Computed values

Q: What does DFT-r2SCAN give for P occupying a lattice site of Si with additional H near the interface between a film of Si₄O₅N₂ and its Si(001) substrate (z = 3.5 Å into Si, with z = 0 at interface 1) (remark: one site in one model; shallow levels aren't counted; its depth differs with its charge)?
A: The equilibrium charge state at E_F = E_VBM of Si is 2 e and the equilibrium charge state at E_F = E_C in Si is 0.00 e.

Task: estimate the HISS result for P on Si's site with added H near the interface of HfO2/SiO2 on Si(001) (7.2 Å into the Si from interface 1, the upper (001) face of Si against SiO2) (remark: one site in one model; shallow levels aren't counted; the passivant doesn't stay bonded at the defect).
Answer: equilibrium charge state at E_F = E_VBM of Si 2 e and equilibrium charge state at E_F = E_C in Si 0.00 e

Q: What does TASK give for interstitial H near the interface of SiO2 on Si(001) (model 2) (1.1 Å into the Si from interface 1, bonded to 2 Si at charge +1, bonded to 1 Si at charge -1) (remark: one site in one model; shallow levels aren't counted; includes a wider rearrangement of the stack; its depth differs with its charge)?
A: The equilibrium charge state at E_F = E_VBM of Si is 1 e and the equilibrium charge state at E_F = E_C in Si is -1 e.

Task: estimate the HISS result for an N vacancy with added 2 F near the interface of Si2N2O on Si(001) (0.2 Å into the Si from interface 1) (remark: one site in one model; shallow levels aren't counted).
Answer: equilibrium charge state at E_F = E_VBM of Si 3 e and equilibrium charge state at E_F = E_C in Si 1 e

Task: estimate the HISS result for a silicon vacancy (V_Si) in the vicinity of the Si(111)-Si₃N₄ interface (d = 3.7 Å into Si from interface 1, 4 bonded Si neighbours) (remark: one site in one model; shallow levels aren't counted; the defect moves or rebonds away from this site).
Answer: equilibrium charge state at E_F = E_VBM of Si 0.00 e and equilibrium charge state at E_F = E_C in Si -1 e

Task: estimate the DFT-r2SCAN result for a silicon vacancy (V_Si) in the vicinity of the Si(001)-HfO₂ interface (3.1 Å below the upper HfO₂/Si(001) interface (interface 1), in the Si) (remark: one site in one model; shallow levels aren't counted; includes a wider rearrangement of the stack; the carrier is trapped on other atoms nearby; its rebonding leaves an atom further out short of a bond).
Answer: equilibrium charge state at E_F = E_VBM of Si 2 e and equilibrium charge state at E_F = E_C in Si 0.00 e